Calculated properties

We ran PBE0-D3(BJ) on r2SCAN+rVV10 geometries on one CO molecule in PSG with a 1:8 P:Si atomic ratio (modeled as Si₃₂P₄O₇₄) (energetically preferred site in one glass model, centered 3.23 Å from the nearest atom of the unperturbed network, closest approach C–O at 3.14 Å) (remark: not checked against measurements; the glass is a bond-switching model) and found that its ΔE_sol (free gas → dissolved state, negative if exothermic) is -0.36 eV.
When the isolated neutral Li–Cl diatomic system (positive sign corresponds to δ+ on Cl, lowest electronic state obtained) is calculated with scalar-relativistic r2SCAN, the dipole at 0.6 Å internuclear separation is 0.82 D, the dipole at 0.7 Å internuclear separation is 0.63 D, the dipole at 0.8 Å internuclear separation is -0.33 D, the dipole at 0.9 Å internuclear separation is -2.44 D, the dipole at 1 Å internuclear separation is -4.02 D and the dipole at 1.1 Å internuclear separation is -4.13 D.
We ran DD-PBE0 on HSE06 geometries on the B_C defect in zinc-blende SiC (3C polytype, charge 0, spin 1/2, about C1 symmetry, nucleus: Si with 3 C at 1.89 to 1.90 Å and 1 B at 1.92 Å, 1.92 Å from the atom with the most spin) and found that its site spin magnetisation (Voronoi-cell integration) is 0.004 electrons.
We ran LDA on r2SCAN+rVV10 geometries on a shorted capacitor of polar (Pca21) Hf0.5Zr0.5O2 (001) between W(110) electrodes (8 cation planes thick, ordered alloy, bcc W strained to fit the film, abrupt single-domain model, polarization counted from cubic fluorite, with W in place of all the outermost cations and 1 O added for each outermost cation at its top interface, at the bottom electrode) (remark: the same calculation in r2SCAN+rVV10 missed its lab check; includes any change in the interface's bonding) and found that its ΔΦB for electrons (P away from electrode − P toward electrode) is -0.39 eV.
We ran DFT (LDA) on the 8-formula-unit anatase TiO₂ cell containing 1 substitutional Sc_Ti and 1 interstitial Li_i (lowest arrangement found, stress-free, space group Cmm2, the ideal anatase cell's axes a ≤ b) (remark: not checked against measurements; functionals give different space groups) and found that its unit-cell edge length a is 3.785 Å, its b is 3.817 Å, its c-axis length is 9.413 Å and its Vf.u. is 34.01 Å³.
When an ordered alloy with C substituting for 1 of 8 P atoms in InP in F-43m (charge-neutral In₈P₇C cell with F-43m symmetry, under [111] uniaxial tensile stress, remaining stresses zero) is calculated with DFT-PBEsol, the σ_true (tension, ε = 15%) is 12.1 GPa, the σ_true (tension, ε = 15.6%) is 12.1 GPa, the σ_true (tension, ε = 16.2%) is 12.0 GPa, the σ_true (tension, ε = 16.9%) is 11.9 GPa and the σ_true (tension, ε = 17.5%) is 11.3 GPa.
We ran HSE06 (relaxed in HSE06) on O_i defect in amorphous In-Ga oxide, cation ratio In:Ga = 3:1 (site where the 0 charge state forms a peroxide anion, each O coordinated to two In, at 2.09 and 2.23 Å for one O and 2.20 and 2.22 Å for the other) (remark: a learned potential made the glass; not checked against measurements, and a related check on crystals missed; one site in one model) and found that its Ec − ε(0/1-) is 0.11 eV, its Ec − ε(1-/2-) is 0.96 eV, its ε(0/2-) − Ev is 1.71 eV, its acceptor ionization energy (0/1-) is 2.13 eV and its ε(1-/2-) − Ev is 1.28 eV.
We ran optB88-vdW//rev-vdW-DF2 on the decomposition of surface-bound CH₃C(O)CC(CH₃)O to surface-bound CH₃C(O)CC(CH₂)O and hydrogen adatom on Mo(110) (remark: the same calculation in rev-vdW-DF2 missed its lab check) and found that its reaction barrier measured from the adsorbed reactant is 0.73 eV.
When CHCHCHCCH* dissociation into CHCHCHC* and CH* on the Co/Si-terminated CoSi(100) surface is calculated with rev-vdW-DF2, the dTS(C–C) of the breaking bond is 2.10 Å, the magnitude of the imaginary frequency at the transition state in the rigid-slab approximation is 248 cm⁻¹, the net Bader charge of the adsorbate at the transition state is -2.52 e and the ZPVE correction to the forward barrier height is -0.08 eV.
When Mo migration by the interstitial mechanism in Nb2N in P-31m is calculated with HSE06 on r2SCAN geometries (remark: not checked against measurements; a lower, disordered structure isn't counted; a hybrid on so coarse a k-mesh is unreliable in a metal), the Em in the (001) plane is 1.26 eV.
We ran r2SCAN on r2SCAN+rVV10 geometries on Yb dopant on the Al sublattice at the (10-10)-plane 180° domain wall in wurtzite AlN (zigzag IDB* wall, defect charge q = 0, A_wall = 185 Å² per defect, flat-wall switching path) (remark: not checked against measurements) and found that its barrier to the wall stepping through the defect in the more favourable direction is 5.975 eV, its domain-wall step barrier through the defect, harder direction is 6.112 eV, its Ea for domain-wall motion past the defect (overall, easy direction) is 6.068 eV, its overall energy barrier for the domain wall to pass the defect, harder direction is 6.112 eV and its domain-wall propagation barrier in the absence of the defect, at equal wall area is 6.017 eV.
We ran DFT (r2SCAN) on an O atom (of a hydroxyl; neighbours Zn at 2.08 Å (which has 4 O), In at 2.22 Å (6 O), In at 2.25 Å (6 O); H at 0.971 Å; 0.97 Å from the defect) at interstitial H (charge +1; as a hydroxyl; nearest metals In at 2.7 Å, Zn at 2.8 Å, In at 2.8 Å, In at 3.1 Å and In at 3.1 Å) in amorphous InGaZnO4 (cooled at 270 K/ps) (remark: not checked against measurements; a learned potential made the glass; includes a lasting rearrangement of the glass; without the cell's charged background, about 0.2 eV higher per unit of positive charge; with the core hole its sign may differ) and found that its initial-state O 1s core-level binding energy shift relative to the O average in the defect-free film is 0.77 eV and its ΔEB(O 1s, initial state) with respect to the same site in the defect-free cell is 0.83 eV.